Simulation summary

Formula; Symmetry; System; Functional; Result
SnHgCuAgSe4; I-4, tetragonal; Ni at an interstitial site; the study of a defect (r²SCAN, against HSE06's band edges); "defect's formation energy in mid-gap, under the growth that favours it 0.80 eV; interstitial's formation energy in mid-gap, from its element 0.50 eV"
Ta2Ca3O8; I41/a, tetragonal; Ag at an interstitial site; the study of a defect (r²SCAN, against HSE06's band edges); "defect's formation energy in mid-gap, under the growth that favours it 3.46 eV; interstitial's formation energy in mid-gap, from its element 3.46 eV"
Hg2MgS3; Imm2, orthorhombic; As at the S position; the study of a defect (r²SCAN+rVV10, against HSE06's band edges); defect's formation energy in mid-gap, under the growth that favours it 1.41 eV
Y2Ba2O5; C2/m, monoclinic; K at the Ba position; the study of a defect (r²SCAN, against HSE06's band edges, with one trapped carrier's self-interaction removed); defect's formation energy in mid-gap, under the growth that favours it -0.55 eV
CdZnSi2P4; I-4; interstitial Na; the study of a defect (r²SCAN, against HSE06's band edges); "defect's formation energy in mid-gap, under the growth that favours it 1.70 eV; interstitial's formation energy in mid-gap, from its element 0.94 eV"
Au3K2CsSb2; R-3m, rhombohedral; Si at an interstitial site; the study of a defect (r²SCAN+rVV10, against HSE06's band edges); "defect's formation energy in mid-gap, under the growth that favours it 1.71 eV; interstitial's formation energy in mid-gap, from its element 1.71 eV"
CdHg2MgS4; I-42m, tetragonal; O at an interstitial site; the study of a defect (r²SCAN+rVV10, against HSE06's band edges); "defect's formation energy in mid-gap, under the growth that favours it 2.07 eV; interstitial's formation energy in mid-gap, from its element -0.60 eV"
stannite-type SnHgCu2Se4; -; S at an interstitial site; the study of a defect (r²SCAN, against HSE06's band edges); "defect's formation energy in mid-gap, under the growth that favours it 1.97 eV; interstitial's formation energy in mid-gap, from its element 1.44 eV"
InCs3As2; Ibam, orthorhombic; H at an interstitial site; the study of a defect (r²SCAN+rVV10, against HSE06's band edges); defect's formation energy in mid-gap, under the growth that favours it 0.84 eV
CuAu-ordered GaInSb2; -; P at an interstitial site; the study of a defect (r²SCAN+rVV10, against HSE06's band edges); "defect's formation energy in mid-gap, under the growth that favours it 2.57 eV; interstitial's formation energy in mid-gap, from its element 1.96 eV"
Cd2HgO3; R-3m, rhombohedral; Cu at the Hg position; the study of a defect (r²SCAN, against HSE06's band edges, with one trapped carrier's self-interaction removed); "defect's formation energy in mid-gap, under the growth that favours it 0.82 eV; defect's formation energy in mid-gap on its cheapest site, under the growth that favours it 0.82 eV"
HgAg2SiTe4; I-42m, tetragonal; Au at the Ag position; the study of a defect (r²SCAN+rVV10, against HSE06's band edges); defect's formation energy in mid-gap, under the growth that favours it 0.43 eV
InGeSe3; P-31m, trigonal; Ag at an interstitial site; the study of a defect (r²SCAN+rVV10, against HSE06's band edges); "defect's formation energy in mid-gap, under the growth that favours it 0.11 eV; interstitial's formation energy in mid-gap, from its element 0.11 eV"
AlGaSb2; R3m, rhombohedral; Cr at the Ga position; the study of a defect (r²SCAN, against HSE06's band edges); "defect's formation energy in mid-gap, under the growth that favours it 1.42 eV; defect's formation energy in mid-gap on its cheapest site, under the growth that favours it 1.42 eV"
Cd3Mg2TeS4; I-4m2, tetragonal; P at the S position; the study of a defect (r²SCAN+rVV10, against HSE06's band edges, with one trapped carrier's self-interaction removed); "defect's formation energy in mid-gap, under the growth that favours it 0.98 eV; defect's formation energy in mid-gap on its cheapest site, under the growth that favours it 0.98 eV"
InAlN2; Pna21; Ni on In's site; the study of a defect (r²SCAN, against HSE06's band edges); "defect's formation energy in mid-gap, under the growth that favours it 2.83 eV; defect's formation energy in mid-gap on its cheapest site, under the growth that favours it 2.83 eV"
Ru2SeS3; P21, monoclinic; As at the Se position; the study of a defect (r²SCAN, against HSE06's band edges); defect's formation energy in mid-gap, under the growth that favours it 1.05 eV
sillenite bismuth silicon oxide; -; Sc at the Si position; the study of a defect (r²SCAN, against HSE06's band edges); defect's formation energy in mid-gap, under the growth that favours it 0.74 eV
AlGaSbAs; R3m, rhombohedral; F at an interstitial site; the study of a defect (r²SCAN, against HSE06's band edges); "defect's formation energy in mid-gap, under the growth that favours it 2.11 eV; interstitial's formation energy in mid-gap, from its element -2.77 eV"
MgAg2GeSe4; I-4, tetragonal; Al at an interstitial site; the study of a defect (r²SCAN+rVV10, against HSE06's band edges); "defect's formation energy in mid-gap, under the growth that favours it 2.97 eV; interstitial's formation energy in mid-gap, from its element 0.99 eV"
BiYO3; R3c, rhombohedral; Li at an interstitial site; the study of a defect (r²SCAN, against HSE06's band edges); "defect's formation energy in mid-gap, under the growth that favours it 1.10 eV; interstitial's formation energy in mid-gap, from its element -0.86 eV"
Ag2GeSeS2; Cmc21, orthorhombic; Pd at the Ag position; the study of a defect (r²SCAN, against HSE06's band edges); defect's formation energy in mid-gap, under the growth that favours it 1.07 eV
SnO; Pmn21; Cu on Sn's site; the study of a defect (r²SCAN+rVV10, against HSE06's band edges); defect's formation energy in mid-gap, under the growth that favours it 1.94 eV
Ga3AlP4; I-42m; interstitial Cu; the study of a defect (r²SCAN, against HSE06's band edges); "defect's formation energy in mid-gap, under the growth that favours it 1.56 eV; interstitial's formation energy in mid-gap, from its element 1.56 eV"
Zn3TeSe2; Cc, monoclinic; Li at the Zn position; the study of a defect (r²SCAN+rVV10, against HSE06's band edges); "defect's formation energy in mid-gap, under the growth that favours it 0.02 eV; defect's formation energy in mid-gap on its cheapest site, under the growth that favours it 0.02 eV"
Cu2GeO3; Cc, monoclinic; Ga at the Ge position; the study of a defect (r²SCAN, against HSE06's band edges); defect's formation energy in mid-gap, under the growth that favours it -0.02 eV
MgTe; F-43m; interstitial Cl; the study of a defect (r²SCAN+rVV10, against HSE06's band edges, with one trapped carrier's self-interaction removed); "defect's formation energy in mid-gap, under the growth that favours it 1.19 eV; interstitial's formation energy in mid-gap, from its element -1.17 eV"
Pb2Li2S3; R-3m, rhombohedral; S-site vacancy; the study of a defect (r²SCAN+rVV10, against HSE06's band edges); defect's formation energy in mid-gap, under the growth that favours it 1.15 eV
TeSe3O; P1, triclinic; Sb at the Se position; the study of a defect (r²SCAN+rVV10, against HSE06's band edges); defect's formation energy in mid-gap, under the growth that favours it 1.17 eV
Ga2Ag2SeS3; C2, monoclinic; Zn at the Ga position; the study of a defect (r²SCAN, against HSE06's band edges); defect's formation energy in mid-gap, under the growth that favours it 0.29 eV
SnAl2O5; Cmcm, orthorhombic; Cr at the Al position; the study of a defect (r²SCAN, against HSE06's band edges); defect's formation energy in mid-gap, under the growth that favours it 0.19 eV
brownmillerite barium indate; -; Sn at the In position; the study of a defect (r²SCAN, against HSE06's band edges); defect's formation energy in mid-gap, under the growth that favours it -0.27 eV